formula; symmetry; functional; formation energy [eV per atom]; experimental value
AlMnNb; P6̄2m, no. 189; r²SCAN; -0.22; -
K₃PO₄; Pmmn, no. 59; PBE; -2.17; K3PO4 (Pnma): formation enthalpy -1950.2 kJ/mol (298.15 K)
CsCrO3F; P-1; r²SCAN; -2.21; -
Ga₂Zn₁₅La₂; R3̄m, no. 166; r²SCAN; -0.30; -
YbCdSi; P63/mmc; r²SCAN; -0.42; -
InCuNa₂Br₆; R3, no. 146; r²SCAN+rVV10; -1.16; -
PdSeS; Pc, no. 7; vdW-DF3-opt2; -0.28; -
stannite InZn₂CuS₄; I4̄2m, no. 121; r²SCAN+rVV10; -0.80; -